Calculated properties

We ran DFT (r2SCAN) on MgSO3 (space group Pnma, No. 62) and found that its density is 3.21 g/cm³, its energy above competing phases is 113 meV/atom and its cohesive energy is 4.62 eV/atom.
When Rb2SbF5 (space group Cmcm, No. 63) (gap: HSE06, wavelength: 589, thickness: 500) is calculated with an independent-particle absorption spectrum (r²SCAN, shifted to HSE06's gap), the calculated height of the onset of absorption above the band gap is 0.07 eV, the refractive index at 589 nm is 1.54 and the birefringence at 589 nm is 0.056.